DFT results

According to r2SCAN on r2SCAN+rVV10 geometries, one H2O molecule in CaMgSi₂O₆ in the amorphous state (at one cell's bottleneck, in a ring of 3 Ca, 1 Mg, 2 Si and 6 O atoms, centred 1.14 Å from the nearest atom of the undisturbed glass, closest contact H to O 1.37 Å) (remark: not checked against measurements; a learned potential made the glass; bonds of the glass change; for the intact gas, which may also react with the glass; a lower path may be missing) has a barrier to permeation (highest point of the easiest path through the glass, relative to the free gas) of 1.56 eV and a barrier to diffusion (highest point of the easiest path through the glass, relative to the lowest site) of 2.39 eV.
According to r2SCAN+rVV10, one NH3 molecule in amorphous SiO_x network with stoichiometry x = 1.5 (represented by Si₄₄O₆₆) (at one cell's bottleneck, in a ring of 10 Si and 4 O atoms, centred 1.7 Å from the nearest atom of the undisturbed glass, closest contact H to O 1.98 Å) (remark: not checked against measurements; the glass is a bond-switching model; for the intact gas, which may also react with the glass; a lower path may be missing) has a barrier to permeation (highest point of the easiest path through the glass, relative to the free gas) of 0.56 eV, a barrier to diffusion (highest point of the easiest path through the glass, relative to the lowest site) of 1.25 eV and a zero-point correction to the barrier to permeation of 0.15 eV.
According to PBE0-D3(BJ) on r2SCAN+rVV10 geometries, one triplet O2 molecule in Hf₂Si₂O₅N₂ in the amorphous state (remark: not checked against measurements; a learned potential made the glass; the search can miss sites where the gas takes an electron or reacts; for the intact gas, which may also react with the glass; may be too low, as a cell with no path isn't counted; in some cells what the saddle joins is unconfirmed, or the gas is partly an ion, which semilocal DFT favours, or some of the gas's spin passes to the glass, or the top is approximate, as no saddle converged) has a barrier to permeation (highest point of the easiest path through the glass, relative to the free gas, median over 4 cells) of 2.83 eV and a barrier to diffusion (highest point of the easiest path through the glass, relative to the lowest site, median over 4 cells) of 2.48 eV.
At the r2SCAN+rVV10 level, one N2 molecule in amorphous GeSe2 (at one cell's bottleneck, in a ring of 10 Ge and 10 Se atoms, centred 2.47 Å from the nearest atom of the undisturbed glass, closest contact N to Se 2.96 Å) (remark: not checked against measurements; a learned potential made the glass; the top is approximate, as no saddle converged) shows a barrier to permeation (highest point of the easiest path through the glass, relative to the free gas) of 0.45 eV, a barrier to diffusion (highest point of the easiest path through the glass, relative to the lowest site) of 0.65 eV and a zero-point correction to the barrier to permeation of 0.03 eV.